Computed values

Compound	Space group	System	experiment	Method	Remark	Result
BaSrHf2O6	I-42m	-	-	B3LYP	-	calculated band gap 5.84 eV
CsKGe2As2	P3m1	-	-	PET-OMat-S+D3(BJ) (machine-learned potential)	-	bulk modulus B_0 30 GPa
BiNiO3	R3c	-	-	PET-OMAD-S (machine-learned potential)	-	volume per atom 11.1 A^3/atom
AgYTe2	I-42d	-	-	r²SCAN	-	calculated direct gap E_g,dir 2.158 eV
Mg2SnS2Te	I4/mmm	-	-	PBEsol	-	E_form -0.82 eV atom⁻¹
PdSi	F-43m	-	PdSi (B31, Pnma): band gap = 0 eV (a metal, no gap)	SCAN+rVV10	-	calculated band gap 0.00 eV
ordered In0.5Ga0.5P	P3m1	-	-	PBEsol	-	harmonic mean of the directional hole effective masses 0.224 m0
Pb3SiC	Cm	-	-	r²SCAN	-	volume per atom 26.4 A^3/atom
PtZn	Pmmn	on the lattice of PtAg	-	mBEEF	-	average DOS within approximately ±0.4 eV of the Fermi level 0.402 states/eV per atom
half-Heusler HfPtPb	F-43m	-	-	LDA	-	E_form -0.72 eV atom⁻¹
Li2ReBr6	P-31m	-	-	r²SCAN	not the ground state; doubtful	harmonic mean of the directional hole effective masses 1.456 m0
BaYPt4	F-43m	-	-	optPBE-vdW	-	E_form -0.89 eV atom⁻¹